First-principles data

AlGa2In4P7 (R3m), +0.5% strain applied along the [1-100] axis | r²SCAN | mh* (harmonic average over directions) 0.235 m₀ | strain energy Es 0.179 meV atom⁻¹ | uniaxial stress σ (positive in tension) 0.528 GPa
Cd2SeTe3Zn2 (Amm2) | PBEsol | mh* (harmonic average over directions) 0.138 m₀ | median ħω of optical transitions 4.193 eV
R-niobium pentoxide, (010) plane strained biaxially by +2%, remaining dimensions unchanged | LAK | mh* (harmonic average over directions) 2.018 m₀
K2TaNbO6 (Cm), +2% uniaxial strain along [001], other dimensions held | optB88-vdW | mh* (harmonic average over directions) 1.736 m₀
wolframite-type nickel tungstate | PBEsol (remark: doubtful) | mh* (harmonic average over directions) 1.592 m₀
open-framework silicon (Si24) (Cmcm), +1.6% strain applied along the [001] axis | PBEsol | mh* (harmonic average over directions) 0.291 m₀ | strain energy Es 2.086 meV atom⁻¹ | uniaxial stress σ (positive in tension) 1.945 GPa; vs experiment: unstrained Si (Fd-3m): hole mass = 0.49 m_e (300 K)
HgWF6 (R-3) | r2SCAN-L (remark: doubtful) | mh* (harmonic average over directions) 3.595 m₀
C2F6Hg2O6S2 (P-1), at 1.5 GPa | r2SCAN+D4 (remark: doubtful) | mh* (harmonic average over directions) 4.914 m₀
LaAlF6 (Fm-3m), -1% uniaxial strain along [110] | AM05 (remark: doubtful) | mh* (harmonic average over directions) 5.509 m₀
Li4Sc3Te8Y (C2/m) | optB88-vdW | mh* (harmonic average over directions) 0.267 m₀
InAl6P7 (R3m), +2% uniaxial strain along [11-20], other dimensions held | PBEsol | mh* (harmonic average over directions) 0.389 m₀ | strain energy Es 3.794 meV atom⁻¹ | uniaxial stress σ (positive in tension) 2.871 GPa
Al4AsGa3P6 (R3m) | optB88-vdW | mh* (harmonic average over directions) 0.276 m₀
Br4CN2S3 (Pna21), at 3 gigapascals | optB88-vdW | mh* (harmonic average over directions) 2.179 m₀
BeSe (P63/mmc), at 2 GPa | LDA | mh* (harmonic average over directions) 0.395 m₀
Br6PdS2 (P-1), at 2 gigapascals | optB88-vdW (remark: doubtful) | mh* (harmonic average over directions) 0.834 m₀
Al3AsGa4P6 (R3m) | r²SCAN | mh* (harmonic average over directions) 0.337 m₀
Cs6OSe2 (P-3m1), at 1 GPa | LDA | mh* (harmonic average over directions) 0.974 m₀
C4H3F2N (Pbca), at 3 gigapascals | LDA | mh* (harmonic average over directions) 1.780 m₀
GaIn6P7 (R3) | PBEsol | mh* (harmonic average over directions) 0.130 m₀
AuH6LiRb2 (I4/mmm), -1% strain applied along the [100] axis | HSE06 (remark: doubtful) | mh* (harmonic average over directions) 0.860 m₀
cesium sodium scandium chloride double perovskite (Fm-3m), under biaxial strain of -2% in the (001) plane | mBEEF (remark: doubtful) | mh* (harmonic average over directions) 1.844 m₀
Ag3C6CdKN6 (P312), under biaxial strain of +1.5% in the (0001) plane | PBEsol | mh* (harmonic average over directions) 0.870 m₀ | strain energy Es 0.094 meV atom⁻¹ | average of the two in-plane principal stresses (tension taken as positive) 0.160 GPa
Ag2MgSiTe4 (I-42m) | LDA | mh* (harmonic average over directions) 0.197 m₀
C18H10Cl2 (P-1), at 2 GPa | rVV10 (remark: doubtful: the cell isn't fully relaxed) | mh* (harmonic average over directions) 2.374 m₀